r2SCAN+rVV10 predicts that a lone Ru ad-atom on Nb(110) has a distance to the nearest Nb atom (at its lowest site) of 2.38 Å, a height above the clean surface's outermost atom (at its lowest site) of 1.69 Å, a Bader charge (at its lowest site) of -0.93 e and a magnitude of its Hirshfeld spin moment (at its lowest site) of 0.00 μB.
r2SCAN+rVV10 predicts that a single Cu adatom on a 1-ML pseudomorphic Nb overlayer on Mo(110) (remark: the added element's arrangement is assumed) has a distance to the nearest Nb atom (at the easiest hop's saddle) of 2.54 Å, a height above the clean surface's outermost atom (at the easiest hop's saddle) of 2.09 Å, a Bader charge (at the easiest hop's saddle) of -0.41 e and a magnitude of its Hirshfeld spin moment (at the easiest hop's saddle) of 0.00 μB.